When orthorhombic ordered LaBr2I0.5Cl0.5 (Amm2) is calculated with DFT-PBEsol, the heat of formation is -2.2 eV atom⁻¹.
When hexagonal ZrNbSiC (P-6m2) is calculated with hybrid DFT (HSE06), the heat of formation is -0.8 eV atom⁻¹.
When tetragonal Mn2FeZn (P4/mmm) is calculated with optB88-vdW (remark: doubtful: it includes the strain energy of another functional's geometry), the heat of formation is 0.1 eV atom⁻¹.
We ran DFT (r2SCAN) on tetragonal TaPt2Ag (P4/mmm) and found that its heat of formation is -0.4 eV atom⁻¹.
When rhombohedral ScInS2 (R-3m) is calculated with DFT (r2SCAN), the heat of formation is -1.5 eV atom⁻¹.
When orthorhombic Mg3Rh2Cu (Cmmm) is calculated with hybrid DFT (HSE06), the heat of formation is -0.5 eV atom⁻¹.
We ran DFT (r2SCAN) on cubic ScMnCo4 (F-43m) and found that its heat of formation is -0.3 eV atom⁻¹.
When tetragonal Cd4BeSeTe4 (I-4m2) is calculated with DFT (r2SCAN), the heat of formation is -0.5 eV atom⁻¹.
When Y3PdAg2 (P-3m1) is calculated with LAK, the heat of formation is -0.4 eV atom⁻¹.
When cubic ZrRhPdAl (F-43m) is calculated with PET-MAD-S 1.6 (machine-learned potential), the heat of formation is -0.9 eV atom⁻¹.
We ran optPBE-vdW on tetragonal Li2AgSbS4 (I-42m) and found that its heat of formation is -0.7 eV atom⁻¹.
We ran r2SCAN-L on rhombohedral Co2PdSn4 (R-3m) and found that its heat of formation is -0.1 eV atom⁻¹.